{"compound": "orthorhombic CLaY", "space_group": "Pmmn", "method": "r2SCAN+rVV10", "reflectance (450 nm) [%]": 42, "reflectance (550 nm) [%]": 41, "reflectance (633 nm) [%]": 40, "reflectance (650 nm) [%]": 40}